Computed values

We ran the Bethe-Salpeter equation (on r2SCAN's bands, from HSE06's gap) on Cs2LiInF6 in Fm-3m (gap: HSE06) and found that its energy of the lowest optically active exciton (with Eg from HSE06) is 5.95 eV.

We ran the Bethe-Salpeter equation (on r2SCAN's bands, from HSE06's gap) on delafossite AlCuO₂ in R-3m, #166 (gap: HSE06) and found that its energy of the lowest optically active exciton (with Eg from HSE06) is 3.47 eV.

We ran the Bethe-Salpeter equation (on r2SCAN's bands, from HSE06's gap) on tetragonal Br₄SW in I4, #79 (gap: HSE06) and found that its energy of the lowest optically active exciton (with Eg from HSE06) is 1.67 eV.